formula & method & remark & Eth (thermochemical, 0 K) [eV] \\
\hline
the gas-phase dissociative ionization e⁻ + GaMeBr2 → GaMeBr⁺ + Br + 2 e⁻ & r²SCAN-D4//ωB97X-D3(BJ) & not checked against measurements & 10.74 \\
gas-phase dissociative electron attachment e⁻ + GeMe(vinyl) → Ge(vinyl)⁻ + CH3 & r²SCAN-D4//ωB97X-D3(BJ) & not checked against measurements & 1.30 \\